{"formula": "TaSnSSe3", "sg": "P3m1", "case": "+3% shear strain between [11-20] and [1-100]", "xc": "rVV10", "remark": "without LO-TO splitting", "ω_max(Γ) [1/cm]": 302}
{"formula": "K3TaS2Se2", "sg": "Fmm2", "case": "on the lattice of Rb3TaS2Se2", "xc": "r²SCAN", "remark": "without LO-TO splitting", "ω_max(Γ) [1/cm]": 426}
{"formula": "Pt3Al", "sg": "Pm-3m", "xc": "PET-MAD-S 1.6 (machine-learned potential)", "remark": "without LO-TO splitting", "ω_max(Γ) [1/cm]": 211}
{"formula": "VSi", "sg": "P213", "xc": "PET-OMAD-S (machine-learned potential)", "remark": "without LO-TO splitting", "ω_max(Γ) [1/cm]": 457}
{"formula": "CaMgS2O8", "sg": "P-3m1", "xc": "MACE-MPA-0 (machine-learned potential)", "remark": "without LO-TO splitting", "ω_max(Γ) [1/cm]": 1145}
{"formula": "Hf3InN", "sg": "Pm-3m", "xc": "PBEsol", "remark": "without LO-TO splitting", "ω_max(Γ) [1/cm]": 493}
{"formula": "ordered Si0.5Ge0.5Cl2", "sg": "Pmn21", "xc": "LDA", "remark": "without LO-TO splitting", "ω_max(Γ) [1/cm]": 608}
{"formula": "HgIn4P4Se", "sg": "R3m", "xc": "PBEsol", "remark": "without LO-TO splitting", "ω_max(Γ) [1/cm]": 323}
{"formula": "MgBi2Te4", "sg": "R-3m", "xc": "HSE06+D3(BJ)", "remark": "without LO-TO splitting", "ω_max(Γ) [1/cm]": 226}
{"formula": "PbCdSe2", "sg": "R-3m", "case": "+2% uniaxial strain along [0001]", "xc": "PBEsol", "remark": "without LO-TO splitting", "ω_max(Γ) [1/cm]": 151}
{"formula": "VO2", "sg": "P63/mmc", "xc": "HSE06+D3(BJ)", "remark": "without LO-TO splitting", "ω_max(Γ) [1/cm]": 792, "lab value": "VO2 (low-temperature phase, P21/c): highest zone-centre phonon 710 cm⁻¹ (infrared-active, E perpendicular to a_m, infrared spectroscopy)"}
{"formula": "SrHgIn2Ge", "sg": "I4mm", "case": "-2.4% biaxial strain in the (110) plane", "xc": "PET-MAD-S 1.6 (machine-learned potential)", "remark": "without LO-TO splitting", "ω_max(Γ) [1/cm]": 192}